First-principles data

Formula	Symmetry	Theory	Result
Y3CuO	Cmcm	r2SCAN	hyperbolic bandwidth 0.00 eV; CIE 1976 a,b chroma 16; L* 77; a* -1; color coordinate b* 16; lowest of the three principal plasma energies 1.71 eV
orthorhombic CrPt<sub>5</sub>	Cmmm	r²SCAN+rVV10	hyperbolic bandwidth 0.00 eV; CIE 1976 a,b chroma 4; L* 87; a* -1; color coordinate b* 4; lowest of the three principal plasma energies 2.99 eV
tetragonal Ti<sub>2</sub>NbBi	P4<sub>2</sub>/mmc	r²SCAN+rVV10	hyperbolic bandwidth 0.00 eV; CIE 1976 a,b chroma 4; L* 79; a* 1; color coordinate b* 4; lowest of the three principal plasma energies 3.01 eV
hexagonal TbZnSn	P6<sub>3</sub>/mmc	r2SCAN	hyperbolic bandwidth 0.04 eV; CIE 1976 a,b chroma 4; L* 78; a* 4; color coordinate b* 1; lowest of the three principal plasma energies 1.66 eV
Ta4GaSi	P4/mcc	r2SCAN	hyperbolic bandwidth 0.00 eV; CIE 1976 a,b chroma 2; L* 78; a* -1; color coordinate b* 2; lowest of the three principal plasma energies 2.62 eV
orthorhombic ScReSi	Pnma	r2SCAN	hyperbolic bandwidth 0.00 eV; CIE 1976 a,b chroma 1; L* 75; a* -1; color coordinate b* -1; lowest of the three principal plasma energies 2.42 eV
rhombohedral Sr<sub>2</sub>RhGa	R3m	r2SCAN	hyperbolic bandwidth 0.00 eV; CIE 1976 a,b chroma 1; L* 77; a* 0.00; color coordinate b* -1; lowest of the three principal plasma energies 3.31 eV
cubic Mn<sub>3</sub>Si (trimanganese silicide)	Fm-3m	r2SCAN	hyperbolic bandwidth 0.00 eV; CIE 1976 a,b chroma 7; L* 73.1; a* -2; color coordinate b* -7; lowest of the three principal plasma energies 3.15 eV
V6C5	P3112	r2SCAN	hyperbolic bandwidth 0.00 eV; CIE 1976 a,b chroma 7; L* 78; a* 0.00; color coordinate b* 7; lowest of the three principal plasma energies 1.76 eV
ZrTe5	Cmcm	r2SCAN	hyperbolic bandwidth 0.00 eV; CIE 1976 a,b chroma 6; L* 71; a* 2; color coordinate b* 6; planar-surface α<sub>s</sub> 52 %
cubic Sc<sub>11</sub>Os<sub>4</sub>	Fm-3m	r2SCAN	hyperbolic bandwidth 0.00 eV; CIE 1976 a,b chroma 2; L* 74.8; a* -1; color coordinate b* -2; lowest of the three principal plasma energies 1.64 eV
tetragonal HfGeS	P4/nmm	r2SCAN	hyperbolic bandwidth 0.55 eV; CIE 1976 a,b chroma 1; L* 71.6; a* 0.00; color coordinate b* -1; lowest of the three principal plasma energies 1.09 eV
monoclinic Sc<sub>3</sub>Sb<sub>2</sub>Se	C2/m	r2SCAN	hyperbolic bandwidth 0.00 eV; CIE 1976 a,b chroma 2; L* 68; a* 1; color coordinate b* -2; lowest of the three principal plasma energies 3.67 eV
tetragonal Pd<sub>3</sub>Pt<sub>2</sub>	I4/mmm	r2SCAN	hyperbolic bandwidth 0.00 eV; CIE 1976 a,b chroma 4; L* 89; a* 1; color coordinate b* 4; lowest of the three principal plasma energies 6.48 eV
MnPtAl	P63/mmc	r2SCAN	hyperbolic bandwidth 0.00 eV; CIE 1976 a,b chroma 6; L* 79; a* 0.00; color coordinate b* 6; lowest of the three principal plasma energies 6.29 eV
orthorhombic Mn<sub>3</sub>Fe	Pmmm	r2SCAN	hyperbolic bandwidth 0.00 eV; CIE 1976 a,b chroma 2; L* 78; a* 2; color coordinate b* 0.0; lowest of the three principal plasma energies 2.64 eV
hexagonal Ti<sub>2</sub>SnN	P6<sub>3</sub>/mmc	r2SCAN	hyperbolic bandwidth 0.00 eV; CIE 1976 a,b chroma 7; L* 78; a* -3; color coordinate b* 6; lowest of the three principal plasma energies 3.26 eV
monoclinic La<sub>3</sub>Ni<sub>2</sub>Ga<sub>3</sub>	C2/m	r2SCAN	hyperbolic bandwidth 0.00 eV; CIE 1976 a,b chroma 1; L* 79; a* 1; color coordinate b* 0.0; lowest of the three principal plasma energies 2.16 eV
Cr2VO6	P42/mnm	r2SCAN	hyperbolic bandwidth 0.00 eV; CIE 1976 a,b chroma 15; L* 50; a* 9; color coordinate b* -12; planar-surface α<sub>s</sub> 69 %
Mo<sub>6</sub>Fe<sub>7</sub> μ phase	-	r2SCAN	hyperbolic bandwidth 0.00 eV; CIE 1976 a,b chroma 3; L* 83; a* 0.00; color coordinate b* 3; lowest of the three principal plasma energies 1.76 eV
monoclinic Ca<sub>4</sub>Au<sub>5</sub>Ge<sub>3</sub>	Pm	r2SCAN	hyperbolic bandwidth 0.00 eV; CIE 1976 a,b chroma 2; L* 74; a* 0.00; color coordinate b* -2; lowest of the three principal plasma energies 2.17 eV
Ta3Si2	P4/mbm	r2SCAN	hyperbolic bandwidth 0.00 eV; CIE 1976 a,b chroma 6; L* 78; a* -1; color coordinate b* 6; lowest of the three principal plasma energies 3.03 eV
orthorhombic YFe<sub>5</sub>Ga<sub>7</sub>	Imm2	r2SCAN	hyperbolic bandwidth 0.00 eV; CIE 1976 a,b chroma 2; L* 77; a* 1; color coordinate b* 1; lowest of the three principal plasma energies 3.23 eV
orthorhombic Mn<sub>3</sub>Pd<sub>7</sub>	Cmmm	r²SCAN+rVV10	hyperbolic bandwidth 0.00 eV; CIE 1976 a,b chroma 1; L* 81; a* -1; color coordinate b* 0.0; lowest of the three principal plasma energies 3.58 eV
orthorhombic SrCa<sub>2</sub>Zn<sub>4</sub>	Immm	r2SCAN	hyperbolic bandwidth 0.00 eV; CIE 1976 a,b chroma 4; L* 87.5; a* 3; color coordinate b* 3; lowest of the three principal plasma energies 4.21 eV
monoclinic Ca<sub>2</sub>ZnGa<sub>3</sub>	Cm	r2SCAN	hyperbolic bandwidth 0.00 eV; CIE 1976 a,b chroma 4; L* 80; a* -3; color coordinate b* -3; lowest of the three principal plasma energies 3.30 eV
Cu10In7	C2/m	r2SCAN	hyperbolic bandwidth 0.00 eV; CIE 1976 a,b chroma 1; L* 84.9; a* 0.00; color coordinate b* -1; lowest of the three principal plasma energies 4.62 eV
cubic Fe<sub>13</sub>Ga<sub>3</sub>	Pm-3m	r2SCAN	hyperbolic bandwidth 0.00 eV; CIE 1976 a,b chroma 2; L* 78; a* -2; color coordinate b* 1; lowest of the three principal plasma energies 5.01 eV
A15 Ta<sub>3</sub>Sb	-	r2SCAN	hyperbolic bandwidth 0.00 eV; CIE 1976 a,b chroma 4; L* 78; a* 2; color coordinate b* -3; lowest of the three principal plasma energies 2.61 eV
Nb4Co2N	Fd-3m	r2SCAN	hyperbolic bandwidth 0.00 eV; CIE 1976 a,b chroma 4; L* 78.2; a* 3; color coordinate b* 3; lowest of the three principal plasma energies 1.54 eV
orthorhombic Pd<sub>7</sub>Se<sub>4</sub>	P2<sub>1</sub>2<sub>1</sub>2	r²SCAN+rVV10	hyperbolic bandwidth 0.00 eV; CIE 1976 a,b chroma 7; L* 78; a* -1; color coordinate b* 7; lowest of the three principal plasma energies 2.04 eV
YUB8	Cmmm	r2SCAN	hyperbolic bandwidth 0.00 eV; CIE 1976 a,b chroma 8; L* 72.8; a* 3; color coordinate b* 8; lowest of the three principal plasma energies 1.73 eV